Computed values

formula  system  method  remark  result
reaction Al(CH3CH(CH2)CH3)2(EtCp)* → Al(CH3CH(CH2)CH3)(EtCp)* + CH3CH(CH2)CH3* on Al-terminated RuAl(100)  -  harmonic transition-state theory on optB88-vdW//rev-vdW-DF2  the same calculation in rev-vdW-DF2 missed its lab check on barriers  decadic logarithm of the forward rate coefficient in s⁻¹ at 200 °C 6.2; decadic logarithm of the forward rate coefficient in s⁻¹ at 300 °C 7.1; decadic logarithm of the forward rate coefficient in s⁻¹ at 400 °C 7.8; log10 of the site-normalized backward rate constant in s⁻¹ at unit coverages, 300 °C 7.3; log10 of the reactive sticking probability at 300 °C 0.0
reaction CH3* + O* → CH2* + OH* on the Co(0001) surface  -  harmonic transition-state theory on optB88-vdW//rev-vdW-DF2  the same calculation in rev-vdW-DF2 missed its lab check on barriers  log10 of the forward rate constant in site⁻¹ s⁻¹ at 200 °C and unit coverages 0.1; log10 of the forward rate constant in site⁻¹ s⁻¹ at 300 °C and unit coverages 2.4; log10 of the forward rate constant in site⁻¹ s⁻¹ at 400 °C and unit coverages 4.0; log10 of the site-normalized backward rate constant in s⁻¹ at unit coverages, 300 °C 5.7
elementary step MoO2F2* + * → MoO2F* + F* on Mo(321)  -  harmonic transition-state theory on r²SCAN+rVV10//rev-vdW-DF2  the same calculation in rev-vdW-DF2 missed its lab check on barriers; it probably has a faster way to split  decadic logarithm of the forward rate coefficient in s⁻¹ at 200 °C 7.9; decadic logarithm of the forward rate coefficient in s⁻¹ at 300 °C 8.8; decadic logarithm of the forward rate coefficient in s⁻¹ at 400 °C 9.5; log10 of the site-normalized backward rate constant in s⁻¹ at unit coverages, 300 °C 2.6; log10 of the reactive sticking probability at 300 °C 0.0
the reaction Al(C2H5)3Cl* + Rh(PF3)2* → Al(C2H5)2Cl* + Rh(C2H5)(PF3)2* on Al/Rh-terminated RhAl(110)  -  harmonic transition-state theory on RPBE//rev-vdW-DF2  only an estimate, as no saddle converged; further bonds break past the saddle  log10 of the forward rate constant in site⁻¹ s⁻¹ at 200 °C and unit coverages -0.1; log10 of the forward rate constant in site⁻¹ s⁻¹ at 300 °C and unit coverages 2.1; log10 of the forward rate constant in site⁻¹ s⁻¹ at 400 °C and unit coverages 3.6; log10 of the site-normalized backward rate constant in s⁻¹ at unit coverages, 300 °C 2.8
reaction RuCp(CO)2* → Ru(CO)2* + (Cp)* on Ru(0001)  -  harmonic transition-state theory on RPBE//rev-vdW-DF2  a much lower path may exist; DFT didn't follow the whole path  decadic logarithm of the forward rate coefficient in s⁻¹ at 200 °C 1.2; decadic logarithm of the forward rate coefficient in s⁻¹ at 300 °C 3.4; decadic logarithm of the forward rate coefficient in s⁻¹ at 400 °C 5.0; log10 of the site-normalized backward rate constant in s⁻¹ at unit coverages, 300 °C 6.1
breakdown of Ti(HBr)(NH2) already adsorbed on N/Ti-terminated TiN(100) into Ti(NH2)* and HBr*  -  harmonic transition-state theory on r²SCAN+rVV10//rev-vdW-DF2  the same calculation in rev-vdW-DF2 missed its lab check on barriers; freeing the products takes more than this barrier; a reactant or product has no intact minimum  decadic logarithm of the forward rate coefficient in s⁻¹ at 200 °C 6.2; decadic logarithm of the forward rate coefficient in s⁻¹ at 300 °C 7.3; decadic logarithm of the forward rate coefficient in s⁻¹ at 400 °C 8.1
elementary step MoOBr2* + * → MoOBr* + Br* on Mo3Si(110) with Si termination  -  harmonic transition-state theory on r²SCAN+rVV10//rev-vdW-DF2  the same calculation in rev-vdW-DF2 missed its lab check on barriers  decadic logarithm of the forward rate coefficient in s⁻¹ at 200 °C 10.5; decadic logarithm of the forward rate coefficient in s⁻¹ at 300 °C 10.9; decadic logarithm of the forward rate coefficient in s⁻¹ at 400 °C 11.2; log10 of the site-normalized backward rate constant in s⁻¹ at unit coverages, 300 °C 11.3
elementary step SiCl3I* + * → SiCl3* + I* on TaSi2(10-12) with Si termination  -  harmonic transition-state theory on RPBE//rev-vdW-DF2  the reactant is unbound in this method, so this means little  decadic logarithm of the forward rate coefficient in s⁻¹ at 200 °C 8.2; decadic logarithm of the forward rate coefficient in s⁻¹ at 300 °C 9.0; decadic logarithm of the forward rate coefficient in s⁻¹ at 400 °C 9.6
surface reaction Ni(TMEDA)Cl2(ads) + Al(C2H5)2(ads) → Ni(TMEDA)Cl(ads) + Al(C2H5)2Cl(ads) on NiAl(110) with Al/Ni termination  tmeda: tetramethylethylenediamine  harmonic transition-state theory on r²SCAN+rVV10//rev-vdW-DF2  the same calculation in rev-vdW-DF2 missed its lab check on barriers; further bonds break past the saddle  log10 of the forward rate constant in site⁻¹ s⁻¹ at 200 °C and unit coverages 9.1; log10 of the forward rate constant in site⁻¹ s⁻¹ at 300 °C and unit coverages 9.6; log10 of the forward rate constant in site⁻¹ s⁻¹ at 400 °C and unit coverages 9.9; log10 of the site-normalized backward rate constant in s⁻¹ at unit coverages, 300 °C 4.1
the reaction CH3NH2* → CH2NH2* + H* on Si-terminated CoSi2(111)  -  harmonic transition-state theory on optB88-vdW//rev-vdW-DF2  the same calculation in rev-vdW-DF2 missed its lab check on barriers  decadic logarithm of the forward rate coefficient in s⁻¹ at 200 °C -3.5; decadic logarithm of the forward rate coefficient in s⁻¹ at 300 °C -0.8; decadic logarithm of the forward rate coefficient in s⁻¹ at 400 °C 1.0; log10 of the site-normalized backward rate constant in s⁻¹ at unit coverages, 300 °C 4.8; log10 of the reactive sticking probability at 300 °C -8.1
the reaction SiBrCl3* → SiBrCl2* + Cl* on Si-terminated Mo5Si3(110)  -  harmonic transition-state theory on rev-vdW-DF2  this method missed its lab check on barriers  decadic logarithm of the forward rate coefficient in s⁻¹ at 200 °C 7.1; decadic logarithm of the forward rate coefficient in s⁻¹ at 300 °C 8.0; decadic logarithm of the forward rate coefficient in s⁻¹ at 400 °C 8.7; log10 of the site-normalized backward rate constant in s⁻¹ at unit coverages, 300 °C -5.9; log10 of the reactive sticking probability at 300 °C -5.1
Ti(C5H5)Cl3(ad) + Al(CH3)2(ad) → Ti(C5H5)Cl2(ad) + Al(CH3)2Cl(ad) on Al3Ti(110) (Al-terminated)  -  harmonic transition-state theory on r²SCAN+rVV10//rev-vdW-DF2  the same calculation in rev-vdW-DF2 missed its lab check on barriers; may include the slab's own magnetism; a lower minimum lies just before the saddle; further bonds break past the saddle  log10 of the forward rate constant in site⁻¹ s⁻¹ at 200 °C and unit coverages 11.4; log10 of the forward rate constant in site⁻¹ s⁻¹ at 300 °C and unit coverages 11.4; log10 of the forward rate constant in site⁻¹ s⁻¹ at 400 °C and unit coverages 11.3
the reaction MoO(NH2)Cl2* → MoO(HCl)(NH)Cl* on Mo/N-terminated β-Mo2N(001)  -  harmonic transition-state theory on RPBE//rev-vdW-DF2  -  decadic logarithm of the forward rate coefficient in s⁻¹ at 200 °C -10.6; decadic logarithm of the forward rate coefficient in s⁻¹ at 300 °C -6.3; decadic logarithm of the forward rate coefficient in s⁻¹ at 400 °C -3.3; log10 of the reverse rate constant in s⁻¹ at 300 °C 12.5
reaction ScCpCl* → ScCl* + (Cp)* on Al/Sc-terminated Al3Sc(111)  -  harmonic transition-state theory on rev-vdW-DF2  this method missed its lab check on barriers; DFT didn't follow the whole path  decadic logarithm of the forward rate coefficient in s⁻¹ at 200 °C -4.6; decadic logarithm of the forward rate coefficient in s⁻¹ at 300 °C -1.6; decadic logarithm of the forward rate coefficient in s⁻¹ at 400 °C 0.5; log10 of the site-normalized backward rate constant in s⁻¹ at unit coverages, 300 °C 6.7
the reaction H2* + F* → HF* + H* on Si/Ti-terminated C54-TiSi2(131) (axes a < b < c)  -  harmonic transition-state theory on r²SCAN+rVV10//rev-vdW-DF2  the same calculation in rev-vdW-DF2 missed its lab check on barriers  log10 of the forward rate constant in site⁻¹ s⁻¹ at 200 °C and unit coverages -4.0; log10 of the forward rate constant in site⁻¹ s⁻¹ at 300 °C and unit coverages -1.3; log10 of the forward rate constant in site⁻¹ s⁻¹ at 400 °C and unit coverages 0.6; log10 of the site-normalized backward rate constant in s⁻¹ at unit coverages, 300 °C 11.3
the reaction RuCl* + H* → Ru* + HCl* on Ru/Si-terminated CsCl-type RuSi(110)  -  harmonic transition-state theory on rev-vdW-DF2  this method missed its lab check on barriers  log10 of the forward rate constant in site⁻¹ s⁻¹ at 200 °C and unit coverages -3.3; log10 of the forward rate constant in site⁻¹ s⁻¹ at 300 °C and unit coverages -0.4; log10 of the forward rate constant in site⁻¹ s⁻¹ at 400 °C and unit coverages 1.7; log10 of the site-normalized backward rate constant in s⁻¹ at unit coverages, 300 °C 12.7
step Ti(CH3)F3* + H* → TiF3* + CH4* on the Al-terminated γ-TiAl(110) surface  -  harmonic transition-state theory on optB88-vdW//rev-vdW-DF2  the same calculation in rev-vdW-DF2 missed its lab check on barriers; a much lower path may exist  log10 of the forward rate constant in site⁻¹ s⁻¹ at 200 °C and unit coverages -0.9; log10 of the forward rate constant in site⁻¹ s⁻¹ at 300 °C and unit coverages 1.7; log10 of the forward rate constant in site⁻¹ s⁻¹ at 400 °C and unit coverages 3.5; log10 of the site-normalized backward rate constant in s⁻¹ at unit coverages, 300 °C 3.8
RhSi(011) surface process H2O* + I* → HI* + OH* (terminating layer Si, MnP-type crystal, axis order b < a < c)  -  harmonic transition-state theory on rev-vdW-DF2  this method missed its lab check on barriers; a lower minimum lies just before the saddle; the saddle is mainly another motion than the bond's breaking  log10 of the forward rate constant in site⁻¹ s⁻¹ at 200 °C and unit coverages 8.2; log10 of the forward rate constant in site⁻¹ s⁻¹ at 300 °C and unit coverages 8.9; log10 of the forward rate constant in site⁻¹ s⁻¹ at 400 °C and unit coverages 9.4
bond scission in Ta(NH)I* to give TaI* and NH* on the N-terminated ε-TaN(10-11) slab  -  harmonic transition-state theory on r²SCAN+rVV10//rev-vdW-DF2  the same calculation in rev-vdW-DF2 missed its lab check on barriers; the saddle has no imaginary mode on a rigid slab  decadic logarithm of the forward rate coefficient in s⁻¹ at 200 °C 3.0; decadic logarithm of the forward rate coefficient in s⁻¹ at 300 °C 4.6; decadic logarithm of the forward rate coefficient in s⁻¹ at 400 °C 5.8; log10 of the site-normalized backward rate constant in s⁻¹ at unit coverages, 300 °C 7.7
fragmentation of adsorbed Mo(PF3)4 into Mo(PF3)3 and PF3 adspecies on Si-terminated t-MoSi2(112)  -  harmonic transition-state theory on RPBE//rev-vdW-DF2  the surface itself rearranges  decadic logarithm of the forward rate coefficient in s⁻¹ at 200 °C 11.2; decadic logarithm of the forward rate coefficient in s⁻¹ at 300 °C 11.6; decadic logarithm of the forward rate coefficient in s⁻¹ at 400 °C 11.9
fragmentation of surface-bound Ni(cyclo[C(CHCH3)CHCHCHCH]) into Ni and cyclo[C(CHCH3)CHCHCHCH] adsorbates on silicon-terminated NiSi2(111)  -  harmonic transition-state theory on RPBE//rev-vdW-DF2  a bond is so stretched that an adsorbate may be little more than its pieces  decadic logarithm of the forward rate coefficient in s⁻¹ at 200 °C 11.6; decadic logarithm of the forward rate coefficient in s⁻¹ at 300 °C 11.7; decadic logarithm of the forward rate coefficient in s⁻¹ at 400 °C 11.8
dissociation of adsorbed SiCl3N(CH3)2 into adsorbed SiCl2N(CH3)2 and Cl on the Co/Si-terminated CoSi(100) surface  -  harmonic transition-state theory on rev-vdW-DF2  this method missed its lab check on barriers; an adsorbed state has a lower form, perhaps behind a barrier; DFT didn't follow the whole path  decadic logarithm of the forward rate coefficient in s⁻¹ at 200 °C 8.7; decadic logarithm of the forward rate coefficient in s⁻¹ at 300 °C 9.1; decadic logarithm of the forward rate coefficient in s⁻¹ at 400 °C 9.4
the reaction SiCl2F2* → SiClF2* + Cl* on Si-terminated IrSi(011) (axes b < a < c)  -  harmonic transition-state theory on r²SCAN+rVV10//rev-vdW-DF2  the same calculation in rev-vdW-DF2 missed its lab check on barriers  decadic logarithm of the forward rate coefficient in s⁻¹ at 200 °C 5.0; decadic logarithm of the forward rate coefficient in s⁻¹ at 300 °C 6.2; decadic logarithm of the forward rate coefficient in s⁻¹ at 400 °C 7.1; log10 of the site-normalized backward rate constant in s⁻¹ at unit coverages, 300 °C -9.6; log10 of the reactive sticking probability at 300 °C -6.1
elementary step CH3CH(CH3)CH3* + * → CH3CH(CH2)CH3* + H* on Al3Ta(110) with Al termination  -  harmonic transition-state theory on optB88-vdW//rev-vdW-DF2  the same calculation in rev-vdW-DF2 missed its lab check on barriers  decadic logarithm of the forward rate coefficient in s⁻¹ at 200 °C -4.4; decadic logarithm of the forward rate coefficient in s⁻¹ at 300 °C -1.5; decadic logarithm of the forward rate coefficient in s⁻¹ at 400 °C 0.5; log10 of the site-normalized backward rate constant in s⁻¹ at unit coverages, 300 °C 3.1; log10 of the reactive sticking probability at 300 °C -13.2
SiF3* -> SiF2* + F* on δ-Ni2Si(100) with Ni termination, in the b < a < c setting  -  harmonic transition-state theory on rev-vdW-DF2  this method missed its lab check on barriers  decadic logarithm of the forward rate coefficient in s⁻¹ at 200 °C 3.4; decadic logarithm of the forward rate coefficient in s⁻¹ at 300 °C 5.1; decadic logarithm of the forward rate coefficient in s⁻¹ at 400 °C 6.2; log10 of the site-normalized backward rate constant in s⁻¹ at unit coverages, 300 °C 9.7
the reaction cyclo[CCHCHCHCHCH]* → cyclo[CCHCHCCHCH]* + H* on W(110)  -  harmonic transition-state theory on r²SCAN+rVV10//rev-vdW-DF2  the same calculation in rev-vdW-DF2 missed its lab check on barriers  decadic logarithm of the forward rate coefficient in s⁻¹ at 200 °C 5.2; decadic logarithm of the forward rate coefficient in s⁻¹ at 300 °C 6.6; decadic logarithm of the forward rate coefficient in s⁻¹ at 400 °C 7.5; log10 of the site-normalized backward rate constant in s⁻¹ at unit coverages, 300 °C 3.3
acac* → CH3CCHC(CH3)O* + O* step on the Al/Co-terminated (110) facet of CoAl  acac: acetylacetonate  harmonic transition-state theory on rev-vdW-DF2  this method missed its lab check on barriers  decadic logarithm of the forward rate coefficient in s⁻¹ at 200 °C 7.5; decadic logarithm of the forward rate coefficient in s⁻¹ at 300 °C 8.5; decadic logarithm of the forward rate coefficient in s⁻¹ at 400 °C 9.3; log10 of the site-normalized backward rate constant in s⁻¹ at unit coverages, 300 °C 5.5
reaction Me-amd* → CH3NC(CH3)NCH2* + H* on Al-terminated θ-CuAl2(001)  Me-amd: N,N'-dimethylacetamidinate  harmonic transition-state theory on optB88-vdW//rev-vdW-DF2  the same calculation in rev-vdW-DF2 missed its lab check on barriers  decadic logarithm of the forward rate coefficient in s⁻¹ at 200 °C 2.6; decadic logarithm of the forward rate coefficient in s⁻¹ at 300 °C 4.2; decadic logarithm of the forward rate coefficient in s⁻¹ at 400 °C 5.4; log10 of the site-normalized backward rate constant in s⁻¹ at unit coverages, 300 °C 4.2
reaction Ir(Me-amd)(CO)2* → Ir(Me-amd)(CO)* + CO* on Ir(111)  Me-amd: N,N'-dimethylacetamidinate  harmonic transition-state theory on optB88-vdW//rev-vdW-DF2  the same calculation in rev-vdW-DF2 missed its lab check on barriers  decadic logarithm of the forward rate coefficient in s⁻¹ at 200 °C 8.1; decadic logarithm of the forward rate coefficient in s⁻¹ at 300 °C 8.3; decadic logarithm of the forward rate coefficient in s⁻¹ at 400 °C 8.4; log10 of the site-normalized backward rate constant in s⁻¹ at unit coverages, 300 °C 7.2; log10 of the reactive sticking probability at 300 °C 0.0
Cl atom transfer from adsorbed SiClI2 to the Si-terminated (112) surface of tetragonal WSi2, leaving SiI2*  -  harmonic transition-state theory on RPBE//rev-vdW-DF2  no saddle was found on the path  decadic logarithm of the forward rate coefficient in s⁻¹ at 200 °C 7.9; decadic logarithm of the forward rate coefficient in s⁻¹ at 300 °C 8.9; decadic logarithm of the forward rate coefficient in s⁻¹ at 400 °C 9.6
the reaction NbCl5* → NbCl4* + Cl* on Si-terminated NbSi2(10-12)  -  harmonic transition-state theory on RPBE//rev-vdW-DF2  the surface itself rearranges; it probably has a faster way to split  decadic logarithm of the forward rate coefficient in s⁻¹ at 200 °C 9.7; decadic logarithm of the forward rate coefficient in s⁻¹ at 300 °C 10.3; decadic logarithm of the forward rate coefficient in s⁻¹ at 400 °C 10.8; log10 of the site-normalized backward rate constant in s⁻¹ at unit coverages, 300 °C 3.9; log10 of the reactive sticking probability at 300 °C -1.2
CH3OH* → CH3* + OH* on Rh(211)  -  harmonic transition-state theory on optB88-vdW//rev-vdW-DF2  the same calculation in rev-vdW-DF2 missed its lab check on barriers; a lower path, on which other bonds change too, may exist  decadic logarithm of the forward rate coefficient in s⁻¹ at 200 °C -0.5; decadic logarithm of the forward rate coefficient in s⁻¹ at 300 °C 1.8; decadic logarithm of the forward rate coefficient in s⁻¹ at 400 °C 3.5; log10 of the site-normalized backward rate constant in s⁻¹ at unit coverages, 300 °C -6.1; log10 of the reactive sticking probability at 300 °C -6.9